First-principles data

With rev-vdW-DF2, we obtain for the reaction Zr(N(CH3)2)3(Cp)* + H* → Zr(N(CH3)2)2(Cp)* + HN(CH3)2* on Al-terminated D023-ZrAl3(110) (remark: the saddle is only one stage's, and another may be higher; DFT didn't follow the whole path) a Zr-N distance in the transition state (breaking bond) of 2.20 Å, a N-H distance in the transition state (forming bond) of 1.51 Å, a magnitude of the transition state's imaginary frequency (rigid slab) of 1302 cm-1, a net Bader charge on the adsorbate in the transition state of -0.69 e and a zero-point correction to the forward barrier of -0.04 eV.